Computed values

CH2CN on η2-CuAl(001) with mixed Al/Cu termination (cell axes ordered b < c < a) was studied in rev-vdW-DF2, where its shortest C-Al distance (adsorbate C, surface Al) equals 2.16 angstrom, its shortest N-Al distance (adsorbate N, surface Al) equals 1.96 angstrom, its adsorbate C–H bond length equals 1.10 angstrom, its intra-adsorbate C–C bond length equals 1.39 angstrom and its adsorbate C–N bond length equals 1.18 angstrom.